First-principles data

Calculations on the (110) surface of Ca2Ti3O8 in C2/m (15.7 Å film) with vdW-DF-C09 yield an electron affinity of 3.1 eV.
With DFT (PBEsol), we obtain for a SrPdF6(11-20) slab in R-3m, #166 (14.5 Å film) an electron affinity of 6.7 eV.
Calculations on a two-dimensional (2D) nanosheet of Hf2PtSe4Te2 with HISS (remark: doubtful) yield an electron affinity of 4.4 eV.
With DFT (LDA), we obtain for a (001)-cut slab of GeTe2 (about 12 Å thick, with S for the outermost Te) an electron affinity of 5.0 eV.
With DFT (r2SCAN), we obtain for a CaLa2ZrO6(10-10) slab in R-3, #148 (5.2 Å film) an electron affinity of 1.6 eV.
With TM, we obtain for an In2AsSb(110) slab in Pmc21, #26 (11.6 Å film) an electron affinity of 4.0 eV.
Calculations on a SrCaSi4(11-20) slab in P-3m1, #164 (3.9 Å film) with HSEsol (remark: doubtful: this k-mesh is coarse for a metal) yield an electron affinity of 3.7 eV.
With DFT (r2SCAN), we obtain for a two-dimensional (2D) nanosheet of Sb2S2Te in R3m, #160 (1 layer) (remark: doubtful) an electron affinity of 4.0 eV.
Calculations on a two-dimensional (2D) nanosheet of Ag2TeCl6 in R-3, #148 (2 layers) with HSE06+D3(BJ) yield an electron affinity of 4.2 eV.
Calculations on a Li2PbGeS3Se(010) slab in Cm, #8 (9.2 Å film) with EV93 yield an electron affinity of 2.5 eV.
With r2SCAN-L, we obtain for the (001) surface of Al2MoO6 in P42/mnm (12.9 Å film) an electron affinity of 3.8 eV.
In experiments on PbTe (Fm-3m), the electron affinity is 4.6 eV. Calculations on a rock-salt PbTe(110) slab in Fm-3m, #225 (6.8 Å film) with DFT (r2SCAN) yield an electron affinity of 4.4 eV.